First-principles data

Formula, Case, Method, Remark, Result
Rh(111)-supported Ag2 cluster, "lowest-energy structure found, unreacted with the surface", PBEsol, the same calculation in r2SCAN+rVV10 missed its lab check, binding energy per atom against isolated adatoms (positive if bound) 0.09 eV; energy to detach one atom as an isolated adatom 0.17 eV; energy per atom relative to the bulk metal 0.21 eV; binding energy per atom against free atoms (positive if bound) 2.88 eV
W_3 cluster on Mo(110) with a 1/2 ML (2×1) O overlayer in threefold hollows, "lowest-energy configuration found, surface reaction allowed", RPBE, "the same calculation in r2SCAN+rVV10 missed its lab check; it reacts with the surface, and a lower structure may well be missing", binding energy per atom against isolated adatoms (positive if bound) 1.30 eV; energy per atom relative to the bulk metal 0.92 eV; binding energy per atom against free atoms (positive if bound) 6.74 eV
W_5 cluster on α-cristobalite SiO2(101) (4.9 Si-H/nm²), "lowest-energy structure found, unreacted with the surface", rev-vdW-DF2, the same calculation in r2SCAN+rVV10 missed its lab check; rests on an intact structure that is metastable against reacting with the surface, binding energy per atom against isolated adatoms (positive if bound) 4.47 eV; energy to detach one atom as an isolated adatom 6.47 eV; energy per atom relative to the bulk metal 3.86 eV; binding energy per atom against free atoms (positive if bound) 4.87 eV
4-atom magnesium cluster supported on hydroxylated α-Al2O3(0001) bearing 15.3 bridging OH per square nanometre, "lowest-energy structure found, unreacted with the surface", r²SCAN+rVV10, this method missed its lab check; may include a change of the surface itself, binding energy per atom against isolated adatoms (positive if bound) 0.39 eV; energy to detach one atom as an isolated adatom 0.76 eV; energy per atom relative to the bulk metal 0.90 eV; binding energy per atom against free atoms (positive if bound) 0.92 eV; energy to split into adsorbed clusters of 2 and 2 atoms 1.69 eV